At the HSE06 level, PdAu2Sn4 (R-3m) (remark: doubtful: it includes the strain energy of another functional's geometry) shows a formation energy from the elements of -0.23 eV/atom.
According to HSE12s, Tl2LiMnH6 (P-3m1, trigonal) has a max. atomic spin moment m_s of 1.802 Bohr magnetons.